bond scission in Si3H8* to give SiH3SiH2* and SiH3* on Si-terminated NiSi2(111) with a pre-existing Ni adlayer of 15.6 atoms per nm², A = 1.15 nm²
functional: optB88-vdW//rev-vdW-DF2
remark: not checked against measurements; an adsorbate has partly split; it may split as it lands
reaction energy (each species adsorbed separately): -0.83 eV

wurtzite beryllium oxide, Ti_{i}
functional: DD-RSH-CAM
remark: a lower state may be missing; less sure for a partly filled d or f shell; the host's gap may be too wide; the guest may have taken a host atom's site; this method missed its lab check
transition level above valence band (+4/+3): 3.27 eV
transition level below conduction band (+4/+3): 8.39 eV
transition level above valence band (+3/+2): 5.08 eV
transition level below conduction band (+3/+2): 6.58 eV
transition level above valence band (0/-3): 9.50 eV
transition level below conduction band (0/-3): 2.16 eV

Pb-substituted 3C-SiC (F-43m) at a doping level of 3.0×10²¹ atoms/cm³ (6.25% of Si lattice positions), regularly spaced neutral dopants, constrained to the pristine r2SCAN cell, no SO coupling
functional: TASK on r²SCAN geometries
remark: not checked against measurements
mean energy of the Pb s level in the conduction band (above the valence band edge): 4.77 eV
bottom of the Pb s level in the conduction band (above the valence band edge): 4.29 eV
top of the Pb s level in the conduction band (above the valence band edge): 5.18 eV
filling of the Pb s level in the conduction band: 0.0 %
share on Pb of the Pb s level in the conduction band: 34 %

amorphous mixed oxide of indium, gallium and zinc in the atomic proportions 4:1:1, Ga atom (bonded to 4 O at 1.83 to 1.86 Å), quenched structure 7, no defects
functional: HSE06 on r²SCAN geometries
remark: such values missed their lab check; a learned potential made the glass
quadrupole coupling C_Q of ⁷¹Ga: 7.0 MHz